DFT results

Q: What does ωB97M-V//ωB97X-D3(BJ) give for the breakup of the free ZrO(OH)⁻ ion into separated ZrO and OH⁻ fragments (remark: not checked against measurements; a ground state's spin is unsure; spin-contaminated)?
A: The 0 K dissociation energy is 4.62 eV.